DFT results

With r2SCAN, we obtain for the (010) facet of MnAlB in C2/m (8.7 Å slab) a mean distance to the nearest neighbour of 1.978 Å, a distance between the film's outermost nuclei of 7.710 Å and a shortest distance between two atoms of 1.594 Å.
With r2SCAN+rVV10, we obtain for a free-standing 2D crystal of GeBi<sub>2</sub>Se<sub>4</sub> in R-3m (1L) a mean distance to the nearest neighbour of 2.833 Å, a height between the outermost atoms of 10.25 Å and a lattice constant a of 4.081 Å.
With r2SCAN+D3(BJ), we obtain for a free-standing 2D crystal of HfZrNbS<sub>6</sub> in P312 (1L) a mean distance to the nearest neighbour of 2.504 Å, a height between the outermost atoms of 2.952 Å and a lattice constant a of 6.160 Å.
With r2SCAN, we obtain for the (11-20) surface of Hf3ZrBi2As2 in P3m1 (9.8 Å film) a mean distance to the nearest neighbour of 2.669 Å, a distance between the film's outermost nuclei of 8.662 Å and a shortest distance between two atoms of 2.540 Å.
With r2SCAN+rVV10, we obtain for a free-standing 2D crystal of Mo<sub>2</sub>SeTe<sub>3</sub> in Cm (number of layers: 2) a mean distance to the nearest neighbour of 2.626 Å, a height between the outermost atoms of 10.68 Å and a mean spacing of the layers of 7.012 Å.
Calculations on the (010) facet of La<sub>3</sub>Pd<sub>3</sub>Ge in Imm2 (4.3 Å slab) with r2SCAN yield a mean distance to the nearest neighbour of 2.734 Å, a distance between the film's outermost nuclei of 3.132 Å and a shortest distance between two atoms of 2.538 Å.
With r2SCAN, we obtain for the (11-20) facet of CoNiCu<sub>6</sub> in P3m1 (5.0 Å slab) a mean distance to the nearest neighbour of 2.403 Å, a distance between the film's outermost nuclei of 3.631 Å and a shortest distance between two atoms of 2.330 Å.
Calculations on the (110) facet of Sc<sub>4</sub>RuAg<sub>3</sub> in P4/mmm (4.6 Å slab) with r2SCAN yield a mean distance to the nearest neighbour of 2.705 Å, a distance between the film's outermost nuclei of 2.389 Å and a shortest distance between two atoms of 2.566 Å.
Calculations on a free-standing 2D crystal of SiSe in Cmc2<sub>1</sub> (1L) with r2SCAN+D3(BJ) yield a mean distance to the nearest neighbour of 2.296 Å, a height between the outermost atoms of 4.226 Å, a lattice constant a of 3.494 Å and a lattice constant b of 3.967 Å.
Calculations on the (001) facet of Nb<sub>3</sub>CN<sub>2</sub> in Immm (18.8 Å slab) with r2SCAN yield a mean distance to the nearest neighbour of 2.148 Å, a distance between the film's outermost nuclei of 17.32 Å and a shortest distance between two atoms of 2.052 Å.
With HSE06, we obtain for the (110) facet of Al<sub>2</sub>SiTe in I-42d (18.9 Å slab) a mean distance to the nearest neighbour of 2.494 Å, a distance between the film's outermost nuclei of 17.56 Å and a shortest distance between two atoms of 2.384 Å.
Calculations on the (100) facet of TiV<sub>5</sub> in Cmmm (4.3 Å slab) with r2SCAN yield a mean distance to the nearest neighbour of 2.400 Å, a distance between the film's outermost nuclei of 2.208 Å and a shortest distance between two atoms of 2.334 Å.
Calculations on the (11-20) surface of PtAuAg2 in R-3m (7.0 Å film) with r2SCAN yield a mean distance to the nearest neighbour of 2.748 Å, a distance between the film's outermost nuclei of 5.733 Å and a shortest distance between two atoms of 2.556 Å.
With r2SCAN, we obtain for the (11-20) surface of SrIn2N2 in P63/mmc (5.2 Å film) a mean distance to the nearest neighbour of 2.184 Å, a distance between the film's outermost nuclei of 3.921 Å and a shortest distance between two atoms of 2.064 Å.
Calculations on the (001) facet of Ag<sub>2</sub>Te<sub>3</sub> in Immm (14.9 Å slab) with r2SCAN yield a mean distance to the nearest neighbour of 2.786 Å, a distance between the film's outermost nuclei of 13.99 Å and a shortest distance between two atoms of 2.732 Å.
With r2SCAN, we obtain for the (010) facet of LaAuS<sub>2</sub> in C2/m (6.9 Å slab) a mean distance to the nearest neighbour of 2.427 Å, a distance between the film's outermost nuclei of 4.574 Å and a shortest distance between two atoms of 2.274 Å.